Computed values

DFT (LDA) gives rhombohedral RbAuZn2 (R-3m) a net magnetic moment μ of 0.0 μ_B/atom.
HSE06+D3 gives delafossite AgScO2 a net magnetic moment μ of 0.0 μ_B/atom.
DFT (r2SCAN) gives tetragonal YbNi2Si2 (I4/mmm) (remark: the magnetic order is undecided) a net magnetic moment μ of 0.0 μ_B/atom.
r²SCAN+rVV10 gives Cd3TeO6 (P21/c) a net magnetic moment μ of 0.0 μ_B/atom.
DFT (r2SCAN) predicts that α-LiAlO2 (R-3m) has a net magnetic moment μ of 0.0 μ_B/atom.
r²SCAN+rVV10 gives Mg2Zn2Ta2O9 (P3c1) a net magnetic moment μ of 0.0 μ_B/atom.
r²SCAN+rVV10 gives rhombohedral K6HCl3 (R3m) a net magnetic moment μ of 0.0 μ_B/atom.
r²SCAN+D4 gives Nb2NSe2 (P-3m1) a net magnetic moment μ of 0.0 μ_B/atom.
DFT (r2SCAN) gives orthorhombic AcScS3 (Pnma) a net magnetic moment μ of 0.0 μ_B/atom.
vdW-DF3-opt2 predicts that orthorhombic SnSe (Pnma) has a net magnetic moment μ of 0.0 μ_B/atom.
r²SCAN+rVV10 gives cubic CdPo (Fm-3m) a net magnetic moment μ of 0.0 μ_B/atom.
DFT (r2SCAN) predicts that cubic YbIn3 (Pm-3m) has a net magnetic moment μ of 0.0 μ_B/atom.
DFT (r2SCAN) predicts that trigonal AgAuSb2 (P-3m1) has a net magnetic moment μ of 0.0 μ_B/atom.
DFT (r2SCAN) predicts that Lu3Si5 (P-62m) has a net magnetic moment μ of 0.0 μ_B/atom.
DFT (r2SCAN) predicts that orthorhombic ZnGa2O4 (Pbam) has a net magnetic moment μ of 0.0 μ_B/atom.
DFT (r2SCAN) predicts that BAsO3 (Cc) has a net magnetic moment μ of 0.0 μ_B/atom.
DFT (r2SCAN) predicts that tetragonal KCuMnS2 (I-4m2) has a net magnetic moment μ of 0.0 μ_B/atom.
r²SCAN+rVV10 predicts that Pb2PoSe (Fd-3m) has a net magnetic moment μ of 0.0 μ_B/atom.
DFT (r2SCAN) predicts that K2SiTe3 (P-1) has a net magnetic moment μ of 0.0 μ_B/atom.
DFT (r2SCAN) gives cubic CuGa (P2_13) a net magnetic moment μ of 0.0 μ_B/atom.
DFT (r2SCAN) gives trigonal YZn2Ge2 (P-3m1) a net magnetic moment μ of 0.0 μ_B/atom.
DFT (r2SCAN) gives Ge2TeSe (Cm) a net magnetic moment μ of 0.0 μ_B/atom.
DFT (r2SCAN) gives orthorhombic Bi2ZnO4 (I222) a net magnetic moment μ of 0.0 μ_B/atom.
r²SCAN+rVV10 predicts that trigonal Cs3Bi2Cl9 (P-3m1) has a net magnetic moment μ of 0.0 μ_B/atom.